crystal	symmetry	system	functional	remark	result
CuCd2GaSe4	I-4	-	PET-MAD-S 1.6 (machine-learned potential)	-	bulk modulus 56 GPa
ordered Sc0.25Al0.75N	Amm2	at 4 GPa	HSE06+BSE	-	exciton binding energy (lowest direct state) 0.309 eV; n_BSE(589 nm) 2.364
HSbS2	C2/m	+0.8% biaxial strain in the (010) plane	rVV10	-	elastic strain energy 0.361 meV atom⁻¹; mean biaxial stress (tension positive) 0.323 GPa
Mg2Co3Ga	R-3m	+1% biaxial strain in the (0001) plane	HSE06	-	theoretical energy band gap 0.00 eV
ordered Zr1.5Ti0.5Pd	Amm2	-	r2SCAN	-	E_form -0.47 eV/atom
SrGeP2	I-42d	-	SevenNet-0+D3(BJ) (machine-learned potential)	doubtful: it relaxed to a cell whose proportions differ from the given one's by over 8%	C11 116.2 GPa; C12 71.70 GPa; C13 38.67 GPa; C33 38.46 GPa; C44 8.80 GPa
CsTlI2	R3m	-	LDA	-	E_form -1.30 eV/atom
TaMo5	Cmmm	+2% biaxial strain in the (001) plane, other dimensions held	PBEsol	without LO-TO splitting	highest-frequency Γ mode without LO–TO splitting 255 cm-1
NbCr3	Immm	on the lattice of VCr3	r2SCAN	-	mean distance to the closest neighbouring atom 2.448 Å; mean distance d_avg of the 8 nearest atoms from the Nb site 2.500 Å
Sr3Bi2Se6	R-3m	-	r²SCAN+D3(BJ)	-	lowest zone-center optical phonon frequency (negative if imaginary) 22.86 cm-1
Hf2WN3	Immm	-	LDA	doubtful: it includes the strain energy of another functional's geometry	E_form -1.57 eV/atom
WRu3Al2	P4/mmm	-2% biaxial strain in the (100) plane	HSE06	-	theoretical energy band gap 0.00 eV
LaYV2O8	I-4m2	at 9 GPa	PBEsol	-	low-frequency dielectric constant 11.0
Sc2InN3	Immm	-	BEEF-vdW	-	lowest zone-center optical phonon frequency (negative if imaginary) 128.5 cm-1
Au9InSb2	P-3m1	-	r²SCAN+rVV10	-	E_form 0.04 eV/atom
Sc3RhIn2	P4/mmm	-	MACE-MPA-0 (machine-learned potential)	without LO-TO splitting	highest-frequency Γ mode without LO–TO splitting 213 cm-1